| Formula | Space group | System | Functional | Remark | Result |
|---|---|---|---|---|---|
| AlN(0001) with 3/4 ML NH2 and 1/4 ML NH3 on the top-layer Al atoms | - | tris(acetylacetonato)ruthenium adsorbed, 1.00 nm² periodic slab model | r2SCAN+rVV10 | not checked against measurements; crowded by its periodic images; the polar slab has an unscreened field | molecular ΔE_ads (negative for binding) -0.89 eV |
| atomic Al adsorbate/Rh(211) system | - | - | r2SCAN+rVV10//rev-vdW-DF2 | the same calculation in rev-vdW-DF2 missed its lab check; the slab's lower magnetic state isn't used | formation energy referenced to solid Al -2.21 eV |
| free pair of neutral neon and nickel atoms | - | lowest electronic state found, classical scattering, repulsive part of the potential, vs. center-of-mass energy | scalar-relativistic MP2 | not checked against measurements; less sure, as one determinant describes the pair poorly | transport cross-section σ_tr at E = 100 eV 2.50 Å²; transport cross-section σ_tr at E = 300 eV 1.42 Å²; transport cross-section σ_tr at E = 1000 eV 0.678 Å²; transport cross-section σ_tr at E = 3000 eV 0.315 Å² |
| layered hexagonal AlN constrained to remain unbuckled with Y/(total cations) = 25% and the dopants filling entire cation rows along the c direction | - | Al36Y12N48 supercell, zero stress | r2SCAN+rVV10 | - | effective coordination number of aluminum 3.8; mean bond length at Al sites 1.951 Å; effective coordination number of yttrium 4.9; mean bond length at Y sites 2.228 Å; effective coordination number of nitrogen 3.8; mean bond length at N sites 1.999 Å |
| gaseous PtI2 | - | name: platinum diiodide | ωB97M-V//ωB97X-D3(BJ) | - | ground state multiplicity M 3 |
| anatase TiO2:La,H (2 La replacing Ti, 2 interstitial H, 8-formula-unit cell) | - | lowest-energy arrangement identified, zero stress, space group P-1 | r2SCAN+rVV10 | not checked against measurements; the anatase cell is partly reconstructed | average distance from Ti to its bonded neighbors 1.901 Å; Ti effective coordination number 4.9; average distance from La to its bonded neighbors 2.450 Å; La effective coordination number 6.8; average distance from H to its bonded neighbors 0.973 Å; H effective coordination number 1 |
| amorphous Si3N4 with surface densities of 4.3 NH2 and 4.3 NH per nm² | - | reaction NH2* + triazole → C2H2N3* + NH3 (triazole = 1,2,4-triazole), 1.16 nm² periodic slab model | r2SCAN+rVV10 | not checked against measurements; its edge-sharing tetrahedra may be unusually reactive; one patch of a glass that a learned potential made; the slab has a lower form | reaction energy to the adsorbed products, relative to the separated reactants -0.76 eV; overall energy change of reaction from isolated reactants to isolated products -0.29 eV; energy cost of desorbing the volatile by-product 0.46 eV |
| amorphous-phase In2O3 | - | O atom (bonded to 4 In at 2.11 to 2.29 Å), pristine structure from quench run 3 | r2SCAN | such values missed their lab check; a learned potential made the glass; the sign means little, as η is near 1 | ¹⁷O QCC (C_Q) 2.86 MHz; η (EFG) 0.95 |
| SiF adlayer on the Si-terminated NbSi2(10-12) surface | - | periodic surface cell of 1.53 square nanometres | optB88-vdW//rev-vdW-DF2 | not checked against measurements | E_f/adsorbate (mean) at 0.7 per nm², gas references HF, SiH4 and H2 -1.78 eV; E_f/adsorbate (mean) at 2.0 per nm², gas references HF, SiH4 and H2 -1.81 eV; E_f/adsorbate (mean) at 3.9 per nm², gas references HF, SiH4 and H2 -1.76 eV; E_f/adsorbate (mean) at 7.8 per nm², gas references HF, SiH4 and H2 -1.54 eV; E_f/adsorbate (mean) at 9.8 per nm², gas references HF, SiH4 and H2 -1.37 eV |
| La2O3 | P-3m1 | cleavage on the (0001) plane, A-type structure, cut between atomic planes 1.79 Å apart, with O outermost on both sides | r2SCAN | - | cleavage stress σ at an opening of 1.4 Å (unrelaxed) 4.81 GPa; cleavage stress σ at an opening of 1.9 Å (unrelaxed) 2.22 GPa; cleavage stress σ at an opening of 2.6 Å (unrelaxed) 0.72 GPa; cleavage stress σ at an opening of 3.6 Å (unrelaxed) 0.16 GPa |
| amorphous In-Zn mixed oxide with a molar In-to-Zn ratio of 1:2 | - | O atom (bonded to 1 In and 3 Zn; 3.14 Å from the defect) at an O vacancy (charge 0; the missing O was bonded to 1 In and 3 Zn; nearest metals In at 1.9 Å, Zn at 2.0 Å, Zn at 2.5 Å, Zn at 2.6 Å and Zn at 3.3 Å) | r2SCAN | such values missed their lab check; a learned potential made the glass; the structure isn't a minimum in HSE06; includes a lasting rearrangement of the glass | ¹⁷O QCC (C_Q) -2.14 MHz; η (EFG) 0.49 |
| Si–Si hydrolysis of SiH2(SiH3)-SiH3 (silicon cluster model, aqueous, H3PO4-assisted) | - | 3 additional explicit water molecules, 1 M etchant, direct pathway without an adduct, not the lowest path found | LC-ωPBE-D3(BJ)/SMD//B3LYP-D4 | this method missed its lab check | overall free-energy barrier ΔG‡ (25 °C, largest climb from the reactants or any earlier minimum) 164.7 kJ mol⁻¹ |
| La-doped layered hexagonal Al0.75Sc0.25N (16.7% of cation sites, layers held flat) | - | 0 GPa, Al28Sc12La8N48 quasirandom supercell, single configuration | LDA | not checked against measurements | unit-cell parameter a 3.541 Å; unit-cell edge c 4.440 Å |
| Co on free-standing graphene with a 21.8° tilt GB (5-7 defects) | - | - | RPBE on r2SCAN+rVV10 geometries | the same calculation in r2SCAN+rVV10 missed its lab check | binding energy at the global-minimum site with respect to the free atom, positive if bound 0.58 eV; energy at the penetration transition state, referenced to the free atom 2.90 eV; energy at the global minimum site vs. adatom on the pristine sheet -0.44 eV; transition-state energy for passing through the sheet, relative to an adatom on the pristine sheet 3.04 eV |
| Ge | - | substitutional Mo dopant (Mo(Ge)), Δμ_i = 0 for all elements, relative to the elemental phases | HSE06 | an unsure finite-size correction; a hybrid suits this metal reservoir poorly; not checked against measurements | formation energy ΔE_f with the Fermi level at the center of the bandgap 2.77 eV; ground-state defect charge for E_F − E_V = E_g/2 0.00 e; formation energy (charge 0, Fermi level at VBM) 2.77 eV; formation energy (charge -1, Fermi level at VBM) 3.47 eV |
| 4H-SiC | P63mc | F on C's site next to a vacancy of C, in its lowest form at each charge | HSE06 | its two charges lie on unlike sites or axes; a charge isn't stable at this strain; not checked against measurements | CTL (+1/0) referenced to the valence band edge, cell volume changed hydrostatically by -1.5% 2.241 eV; CTL (+1/0) referenced to the valence band edge, -2% in-plane biaxial strain on (001) 2.549 eV; defect level E(+1/0) − E_v in the most stable orientation, uniaxially stressed along [100] to -1% strain 2.336 eV |
| alpha-quartz SiO2 | P3221 | As on Si's site next to interstitial H, charge +1, spin 1/2, about C1 symmetry, nucleus: O with 1 Si at 1.66 Å and 1 As at 1.73 Å, 1.73 Å from the atom with the most spin | PBEsol on HSE06 geometries | this charge is never the stable one | ¹⁷O hyperfine coupling (A_xx + A_yy + A_zz)/3 -53.0 MHz; axial component of the ¹⁷O hyperfine tensor, (A∥ − A_iso)/2 -35.7 MHz; C_Q(¹⁷O) -6.85 MHz; local spin population from Voronoi analysis 0.204 electrons |
| fcc Rh(111) under a thin melt-quenched Ru layer | - | layer of 32 atoms per nm², mean of 2 samples, 100 Å² surface cell | r2SCAN | not checked against measurements; a learned potential made the layer; so thin a layer can crystallize, which makes the result depend on the cell | fraction of reflected electrons with conserved in-plane wavevector 1; R_inter (fraction of electrons reflected into another band) 0.33 |
| non-crystalline InGaZnO4 carrying 6.9 OH per nm² of surface | - | Mg atom (bonded to 5 O of the surface) of the adsorbed product of the step O-H* + O-Mg(C5H5)* → (O)2Mg* + CpH (earlier: MgCp2 binds at O-H and loses Cp as CpH), surface concentration Γ = 0.86 nm⁻² | r2SCAN on r2SCAN+rVV10 geometries | one small patch, and a learned potential made the glass; the surface is metastable, as it has a lower form; the product may have lower forms | ground-state partial charge on Mg from Bader analysis 1.70 e; Bader charge on core-ionised Mg, counting the hole's positive charge 2.31 e; ΔN_Bader of the adsorbate (core-hole state minus ground state, overestimates charge transfer) 0.38 |
| monoclinic HfO2 | - | O-site vacancy adjacent to Hf-site Sn (V(O)–Sn(Hf)), O site surrounded by 3 Hf atoms averaging 2.08 Å away, m_tot(q = -1) = 1 μB, m_tot(q = -2) = 0 μB | HSE06 + one-dimensional multiphonon theory | such values missed their lab check badly, and real capture can be far faster | σ_n (direct multiphonon, 300 K, q = -1) 1.2e-16 cm²; σ_n (direct multiphonon, 150 K, q = -1) 3.6e-17 cm²; σ_n (direct multiphonon, 450 K, q = -1) 2e-16 cm²; electron trapping coefficient at 300 K via direct multiphonon emission, trap charge state -1 prior to capture 1.2e-09 cm³/s; apparent activation energy for thermally activated electron capture, from σ_n(T) near 300 K, capture at charge -1 0.04 eV |
| gas-phase reaction GeH4 + HF → GeH3F + H2 | - | - | CCSD(T)//PBE0-D3(BJ) | not checked against measurements; a structure keeps a stray imaginary mode; the barrier from the reactants' complex may be much higher | ΔH^‡ at 298 K for one step, referenced to isolated reactants 175.9 kJ mol⁻¹ |
| antipolar orthorhombic Pbca HfO2 with a barium cation fraction of 3.12% and a compensating oxygen-vacancy concentration of 1.56% of O sites | - | epitaxially strained to the (001) plane of the polar phase at +2% biaxial strain, in its own lowest-energy orientation, single Hf31BaO63 SQS | r2SCAN+rVV10 | - | effective coordination number of barium 7.4; mean bond length at Ba sites 2.640 Å; effective coordination number of hafnium 6.7; mean bond length at Hf sites 2.140 Å; effective coordination number of oxygen 3.3; mean bond length at O sites 2.139 Å |
| reaction AlCpCl* → AlCl* + (Cp)* on Al/Rh-terminated RhAl(110) | - | - | r2SCAN+rVV10//rev-vdW-DF2 | this method puts whole depositions too far uphill | reaction energy with each species adsorbed separately 0.16 eV |
| pre-reaction complex for the gas-phase abstraction reaction Ga(C2H5)3 + OH → Ga(CH3CH)(C2H5)2 + H2O | - | doublet state | r2SCAN-D4//ωB97X-D3(BJ) | not checked against measurements | H − H(separated reactants) at 298 K -209.8 kJ mol⁻¹ |
| surface-hydroxylated m-ZrO2(-111) (4.5 OH_br/nm²) | - | surface Zr atom (bonded to 6 O, and to N of the adsorbate; 1.2 Å below the adsorbate-free surface's top heavy atom) beside intact adsorbed SiMe3(NHSiMe3), surface concentration Γ = 0.75 nm⁻² | PBEsol ΔSCF on r2SCAN+rVV10 geometries | its lab check passed, but had no case like this; its calibration, in a metal, may not carry over; a bond of the surface opens; less sure for a transition metal in a compound | binding energy E_b of the zirconium 3d5/2 level with respect to the vacuum level of the surface without adsorbates (calibrated to one measured line) 186.00 eV |
| Si | - | substitutional Zn dopant adjacent to a substitutional Al dopant (Zn(Si)–Al(Si)), charge 0, spin 1/2, about Cs symmetry, nucleus: Al with 3 Si at 2.40 to 2.41 Å and 1 Zn at 2.88 Å, part of the defect, 4.02 Å from the atom with the most spin | HSE06 | the cell is far too small for this state; the isotropic part lacks core polarization | smallest-magnitude principal component of A(²⁷Al) -2.13 MHz; ²⁷Al principal hyperfine constant A_ii (middle in magnitude) -8.02 MHz; principal ²⁷Al hyperfine coupling of largest magnitude -10.7 MHz |
| elementary step CH3NH* + * → CH3N* + H* on Ir(111) | - | - | optB88-vdW//rev-vdW-DF2 | the same calculation in rev-vdW-DF2 missed its lab check | activation energy from the adsorbed reactant 0.96 eV |
| amorphous InGaZnO_x (In/Ga/Zn molar ratio 2/1/2) | - | O atom (neighbours In at 2.07 Å (which has 5 O), Zn at 2.08 Å (4 O), In at 2.11 Å (6 O), In at 2.18 Å (6 O)), pristine structure from quench run 4, 1 eV line broadening, absolute energy scale set by the measured peak of ZnO | r2SCAN with a full core hole | such values missed their lab check; a learned potential made the glass | X-ray absorption onset E_onset at the O K edge (0.25 Mb criterion) 532.01 eV; O K-edge absorption centroid position in the 528–548 eV window 538.31 eV; E_peak (O K-edge XAS, peak 1 of 2) 533.9 eV; O K-edge XAS peak position (peak 2 of 2) 537.6 eV |
| gas-phase reaction TaBr5 + HF → TaFBr4 + HBr | - | - | ωB97M-V//PBE0-D3(BJ) | not checked against measurements; the reactants first form a complex; the barrier from the reactants' complex may be much higher | ΔH^‡ at 298 K for one step, referenced to isolated reactants -2.1 kJ mol⁻¹; Δ‡G (one step, 298 K, 1 bar, from separated reactants) 39 kJ mol⁻¹; Δ‡G (one step, 500 K, 1 bar, from separated reactants) 68 kJ mol⁻¹; Δ‡G (one step, 700 K, 1 bar, from separated reactants) 96 kJ mol⁻¹ |
| the (11-23) twin boundary in WC-type MoP | - | - | LAK + Landauer transport | the same calculation in r2SCAN missed its lab check on pure metals' clean boundaries | specific resistance (resistance × area) 1.72 fΩ m²; average reflection probability R 54.7 %; areal Landauer conductance 0.3188 ×10¹⁵ S/m² |
| substrate-free Hf0.5Zr0.5O2 film 8 cation layers thick, cut parallel to the (110) plane of the monoclinic P21/c crystal | - | Hf/Zr alternating plane by plane, ε_xx = ε_yy = -1.5%, unpassivated | HSE06 on r2SCAN+rVV10 geometries | not checked against measurements; the k-mesh can miss a band edge | E_EA from the bulk CB edge on the high-vacuum-level side of the film 1.34 eV; electron affinity E_vac − E_C (bulk E_C, lower of the two faces' vacuum levels) 1.31 eV |
| gas-phase electron-impact dissociative ionization PbOF2 + e⁻ → O⁺ + PbF2 + 2e⁻ | - | - | CCSD(T)//ωB97X-D3(BJ) | not checked against measurements | E_th (thermochemical, 0 K) 14.08 eV |